According to r²SCAN molecular dynamics, a knocked-on silicon atom in Si (Fd-3m, cubic) (bonded to 4 Si, 144-atom cell at 0 K, kicked along [0.83 -0.98 -1], 5° from pointing at a bonded neighbour, on a line that passes 0.2 Å from the Si atom 2.4 Å ahead) has a greatest kinetic energy of any other atom (after a recoil of 6.91 eV) of 4.2 eV, a greatest kinetic energy of any other atom (after a recoil of 8.29 eV) of 5.3 eV, a greatest kinetic energy of any other atom (after a recoil of 9.95 eV) of 6.5 eV, a greatest kinetic energy of any other atom (after a recoil of 11.9 eV) of 8.1 eV, a greatest kinetic energy of any other atom (after a recoil of 13.1 eV) of 9.0 eV and a greatest kinetic energy of any other atom (after a recoil of 14.3 eV) of 10.0 eV.
At the r²SCAN molecular dynamics level, a knocked-on nitrogen atom in Si3N4 (β-Si3N4 structure, on a threefold axis, bonded to 3 Si, 182-atom cell at 0 K, kicked about 3° off [0001], 87° from pointing at a bonded neighbour, on a line that passes 0.1 Å from the N atom 2.9 Å ahead) shows a greatest kinetic energy of any other atom (after a recoil of 11.9 eV) of 0.8 eV, a greatest kinetic energy of any other atom (after a recoil of 14.3 eV) of 2.3 eV, a greatest kinetic energy of any other atom (after a recoil of 15.7 eV) of 3.7 eV and a greatest kinetic energy of any other atom (after a recoil of 17.2 eV) of 5.1 eV.